DFT results

Compound, Space group, Functional, Result
PtCs₂I₄, I4/mmm, r²SCAN+rVV10, "electrons per atom (filled shells, Cs 5p) 6.0; band centre from the valence band top (filled shells, Cs 5p) -7.52 eV; electrons per atom (filled shells, Pt 5d) 9.0; band centre from the valence band top (filled shells, Pt 5d) -1.58 eV; electrons per atom (filled shells, I 5p) 5.4; band centre from the valence band top (filled shells, I 5p) -1.66 eV"
Ni₉Si₄B₂, I4̄2m, r2SCAN meta-GGA, "electrons per atom (filled shells, Ni 3d) 8.9; band centre from the Fermi level (filled shells, Ni 3d) -2.72 eV; electrons per atom (filled shells, Si 3p) 3.0; band centre from the Fermi level (filled shells, Si 3p) -4.96 eV; electrons per atom (filled shells, B 2p) 2.7; band centre from the Fermi level (filled shells, B 2p) -5.61 eV"
In2Ga3Sn, C2/c, r2SCAN meta-GGA, "electrons per atom (filled shells, In 5s) 1.2; band centre from the Fermi level (filled shells, In 5s) -4.62 eV; electrons per atom (filled shells, In 5p) 1.6; band centre from the Fermi level (filled shells, In 5p) -4.10 eV; electrons per atom (filled shells, Ga 4s) 1.3; band centre from the Fermi level (filled shells, Ga 4s) -5.48 eV"
K4Np3S8, R-3m, r²SCAN+rVV10, "electrons per atom (filled shells, K 3p) 6.0; band centre from the valence band top (filled shells, K 3p) -13.24 eV; electrons per atom (filled shells, Np 6d) 2.2; electrons per atom (filled shells, Np 5f) 3.9; band centre from the valence band top (filled shells, Np 5f) -0.69 eV; electrons per atom (filled shells, S 3p) 4.7"
C₇H₈O₂, P2₁/c, r²SCAN+rVV10, "electrons per atom (filled shells, C 2p) 2.7; band centre from the valence band top (filled shells, C 2p) -4.19 eV; electrons per atom (filled shells, H 1s) 0.7; band centre from the valence band top (filled shells, H 1s) -5.24 eV; electrons per atom (filled shells, O 2p) 4.4; band centre from the valence band top (filled shells, O 2p) -3.32 eV"
MnSrTlBr₆, P3̄, r²SCAN+U+rVV10, "electrons per atom (filled shells, Tl 6s) 1.6; band centre from the valence band top (filled shells, Tl 6s) -4.20 eV; electrons per atom (filled shells, Tl 6p) 1.1; electrons per atom (filled shells, Mn 3d) 5.2; band centre from the valence band top (filled shells, Mn 3d) -3.27 eV; electrons per atom (filled shells, Br 4p) 5.6"
marcasite-type OsP2, Pnnm, r2SCAN meta-GGA, "electrons per atom (filled shells, Os 5d) 7.1; band centre from the valence band top (filled shells, Os 5d) -2.81 eV; electrons per atom (filled shells, P 3p) 3.4; band centre from the valence band top (filled shells, P 3p) -3.97 eV"
Ni₉Hf₂As, P4/mmm, r2SCAN meta-GGA, "electrons per atom (filled shells, As 4p) 3.8; band centre from the Fermi level (filled shells, As 4p) -5.74 eV"
ZnCs₄Ge₂O₇, P1̄, r2SCAN meta-GGA, "electrons per atom (filled shells, Ge 4p) 1.0; band centre from the valence band top (filled shells, Ge 4p) -3.84 eV; electrons per atom (filled shells, O 2p) 5.2; band centre from the valence band top (filled shells, O 2p) -2.06 eV"
TcZnBa₂O₆, Fm3̄m, r2SCAN meta-GGA, "electrons per atom (filled shells, Ba 5p) 5.9; band centre from the Fermi level (filled shells, Ba 5p) -11.84 eV; electrons per atom (filled shells, Zn 3d) 9.9; band centre from the Fermi level (filled shells, Zn 3d) -6.02 eV; electrons per atom (filled shells, Tc 4d) 4.4; band centre from the Fermi level (filled shells, Tc 4d) -5.47 eV"
PtRb₂I₂Br₄, I4/mmm, r²SCAN+rVV10, "electrons per atom (filled shells, Br 4p) 5.4; band centre from the valence band top (filled shells, Br 4p) -2.06 eV"
In₄PtPd₃, R3̄m, r2SCAN meta-GGA, "electrons per atom (filled shells, Pd 4d) 9.4; band centre from the Fermi level (filled shells, Pd 4d) -3.33 eV; electrons per atom (filled shells, Pt 5d) 9.1; band centre from the Fermi level (filled shells, Pt 5d) -3.53 eV; electrons per atom (filled shells, In 5s) 1.0; band centre from the Fermi level (filled shells, In 5s) -6.92 eV"